formula & symmetry & method & C$_{44}$ [GPa] & Poisson's ratio (Voigt–Reuss–Hill average) & longitudinal wave speed c$_{L}$ in a polycrystal [km/s] & polycrystalline shear wave velocity [km/s] & Debye temperature from elastic constants [K] \\
\hline
MgSc2Pd3 & P4/mmm & MACE-MPA-0 (machine-learned potential) & 44.05 & 0.338 & 4.498 & 2.225 & 286.2 \\